Calculated properties

Formula & System & Method & Remark & Result \\
\hline
interstitial nitrogen just below the ruthenium (10$\bar{1}$1) surface & N adlayer at 10.6 at./nm² (7 at./cell), most weakly held atom buried at its energetically preferred site no more than 2.15 Å down, rest of the layer still on the surface & rev-vdW-DF2 & - & max. host atom displacement (combined effect of all N in the cell) 0.56 Å; total strain energy of the substrate in the simulation cell, arising from all its N atoms 2.86 eV \\
F/CoSi(100) (Co–Si-terminated surface) & 1.3 F/nm², most stable site & rev-vdW-DF2 & - & largest atomic displacement in the host lattice 0.15 Å; elastic strain energy stored in the host lattice 0.11 eV \\
the transition state for diffusion of N into the Mo(111) surface & the most weakly bound atom of an adsorbed layer of 5.8 N atoms/nm² (3 per cell), with the others left on the surface, between its most stable site on the surface and that up to 2.15 Å deep & rev-vdW-DF2 & - & max. host atom displacement (combined effect of all N in the cell) 0.44 Å; total strain energy of the substrate in the simulation cell, arising from all its N atoms 2.56 eV \\
subsurface interstitial F under the Si-terminated C49-TiSi2(021) surface & axes a < c < b, the most weakly bound atom of an adsorbed layer of 4.9 F atoms/nm² (4 per cell), with the others left on the surface, most stable site up to 2.37 Å deep & rev-vdW-DF2 & the real surface would probably be partly covered by its own adatoms; metastable, as a structure with a displaced host atom lies over 1 eV lower & max. host atom displacement (combined effect of all F in the cell) 0.54 Å; total strain energy of the substrate in the simulation cell, arising from all its F atoms 2.46 eV \\